Simulation summary

| compound | case | theory | result |
|---|---|---|---|
| C-type scandium sesquioxide | Si_Sc-Mg_Sc | HSE | metastable transition level ε(0/−1) measured from the VBM 5.43 eV; metastable transition level ε(0/−1) measured down from the CBM 0.27 eV; metastable transition level ε(−1/−2) measured from the VBM 5.07 eV; metastable transition level ε(−1/−2) measured down from the CBM 0.62 eV |
| zinc monoselenide | Va_Se-Va_Se | r²SCAN | metastable transition level ε(+4/+3) measured from the VBM 0.32 eV; metastable transition level ε(+3/+2) measured from the VBM -0.12 eV; metastable transition level ε(+2/+1) measured from the VBM 1.33 eV; metastable transition level ε(+1/0) measured from the VBM 0.72 eV |